HSE06 predicts that O vacancy with added N near the amorphous Al<sub>2</sub>O<sub>3</sub>/amorphous InGa<sub>3</sub>Zn<sub>2</sub>O<sub>8</sub> interface (0.7 Å into the amorphous Al2O3 from interface 1) (remark: one site in one model; includes a wider rearrangement of the stack; this method missed its lab check) has an E<sub>t</sub> − E<sub>v</sub> (+2/+1), a-InGa<sub>3</sub>Zn<sub>2</sub>O<sub>8</sub> of 1.05 eV.